formula; symmetry; case; functional; remark; result; experiment
Hg2TeBr3; #14; neutral Li at an interstitial site (Li_i), 24-atom cell, from the pure elements; TM; doubtful: it includes the strain energy of another functional's geometry; defect formation energy -1.49 eV; -
TaMn2Si(110) slab; #225; 6.2 Å film; hybrid DFT (HSE06); doubtful: it includes the strain energy of another functional's geometry; surface energy 1.41 J/m2; -
CuCdBi; #216; -; MACE-MPA-0 (machine-learned potential); -; bulk modulus 55 GPa; -
Sn3GeS4Se4; -; Cl atom occupying a S lattice site (Cl_S) (site 3 of 4) in a sheet, 1 in 12; DFT (PBEsol); -; "computed widest gap near the Fermi level 0.412 eV; computed gap between filled and empty levels 0.000 eV"; -
Mn8CN; #225; -; DFT (PBEsol); doubtful; energy of formation -0.17 eV/atom; -
SrPdSn3; #107; -; DFT (PBEsol); -; density of states within about 0.4 eV of the Fermi level 0.328 states/eV per atom; -
Cs2CuAuCl2Br4(100) slab; #139; 14.9 Å film; r²SCAN+D3(BJ)+SOC; -; surface energy 0.24 J/m2; -
Lu2O3; R-3c; -; DD-RSH-CAM; -; "computed widest gap near the Fermi level 7.399 eV; computed gap between filled and empty levels 7.399 eV"; Lu2O3 (Ia-3): band gap 5.5 eV